DFT results

LC-ωPBE-D3(BJ)/SMD//B3LYP-D4 run on HF2⁻ attack on Zn(OH)(H2O)2–OSn(OH)3 with Zn–O bond rupture in water (molecular model of indium, gallium, zinc or tin oxides such as IGZO or ITO), 3 further explicit waters, etchant at 1 mol/L, an alternative to the lowest path found, a path on which the metal first binds the new group (remark: this method missed its lab check; the metal has fewer neighbors than in many solids, so may react far more easily than its film; the metal may hold too few waters; ωB97M-V's barriers on metals are below measured ones; forms with a further bridge, which can be much lower, were left out) finished: Gibbs free energy barrier at 25 °C (largest rise from the reactants or any preceding minimum) = 44.6 kJ mol⁻¹
ωB97M-V/SMD//B3LYP-D4 run on aqueous acid attack by H3O⁺ on cluster-modeled SiBN (SiF3-NHBH2) with hydrolytic Si-N bond rupture, 3 further explicit waters, etchant at 1 mol/L, associative path (remark: this method missed its lab check; probably too high, as the hydronium must stay beside the bond; ωB97M-V's Si-N barriers are far below those from measured etch rates) finished: Gibbs free energy barrier at 25 °C (largest rise from the reactants or any preceding minimum) = 88.4 kJ mol⁻¹, log10 k (Eyring, per bond, k in s⁻¹, 25 °C, 1 M etchant) = -2.7, log10 of the bimolecular Eyring rate constant per bond (L mol⁻¹ s⁻¹, 25 °C, dilute limit) = -2.7